Computed values

orthorhombic lanthanum yttrium oxide in No. 62 | DFT (r2SCAN) | percent a-axis strain at 1% volumetric strain: 0.25 | percentage b-axis strain at 1% volumetric strain: 0.47 | percentage change in lattice constant c for a volume change of 1%: 0.28
ScWO4 in Cmmm | r2SCAN+U | percent a-axis strain at 1% volumetric strain: 0.34 | percentage b-axis strain at 1% volumetric strain: 0.46 | percentage change in lattice constant c for a volume change of 1%: 0.20
titanium monosilicide in No. 63 | DFT (r2SCAN) | percent a-axis strain at 1% volumetric strain: 0.44 | percentage b-axis strain at 1% volumetric strain: 0.29 | percentage change in lattice constant c for a volume change of 1%: 0.27
RbO3 in P21/c | DFT (r2SCAN) | percent a-axis strain at 1% volumetric strain: 0.40 | percentage b-axis strain at 1% volumetric strain: 0.46 | percentage change in lattice constant c for a volume change of 1%: 0.33
ordered Mg0.5Cd0.5Te in No. 6 | r2SCAN+rVV10 | percent a-axis strain at 1% volumetric strain: 0.46 | percentage b-axis strain at 1% volumetric strain: 0.12 | percentage change in lattice constant c for a volume change of 1%: 0.46
chalcopyrite copper gallium diselenide | DFT (r2SCAN) | percent a-axis strain at 1% volumetric strain: 0.34 | percentage change in lattice constant c for a volume change of 1%: 0.32
Ca5Ge3 in No. 140 | DFT (r2SCAN) | percent a-axis strain at 1% volumetric strain: 0.27 | percentage change in lattice constant c for a volume change of 1%: 0.46
TbNiIn in No. 189 | DFT (r2SCAN) | percent a-axis strain at 1% volumetric strain: 0.30 | percentage change in lattice constant c for a volume change of 1%: 0.40
stannite copper cadmium tin sulfide | DFT (r2SCAN) | percent a-axis strain at 1% volumetric strain: 0.32 | percentage change in lattice constant c for a volume change of 1%: 0.37
C40 niobium digermanide | DFT (r2SCAN) | percent a-axis strain at 1% volumetric strain: 0.38 | percentage change in lattice constant c for a volume change of 1%: 0.25
CaCuSb in No. 194 | DFT (r2SCAN) | percent a-axis strain at 1% volumetric strain: 0.19 | percentage change in lattice constant c for a volume change of 1%: 0.62
Ca2ScSbO6 in P21/c | DFT (r2SCAN) | percent a-axis strain at 1% volumetric strain: 0.34 | percentage b-axis strain at 1% volumetric strain: 0.30 | percentage change in lattice constant c for a volume change of 1%: 0.35
6H-perovskite Ba3YRu2O9 | DFT (r2SCAN) | percent a-axis strain at 1% volumetric strain: 0.35 | percentage change in lattice constant c for a volume change of 1%: 0.30
YCu4Al8 in No. 139 | DFT (r2SCAN) | percent a-axis strain at 1% volumetric strain: 0.33 | percentage change in lattice constant c for a volume change of 1%: 0.34
tetragonal yttrium oxyfluoride | DFT (r2SCAN) | percent a-axis strain at 1% volumetric strain: 0.31 | percentage change in lattice constant c for a volume change of 1%: 0.37
BaPb2BrF5 in P4/nmm | DFT (r2SCAN) | percent a-axis strain at 1% volumetric strain: 0.25 | percentage change in lattice constant c for a volume change of 1%: 0.50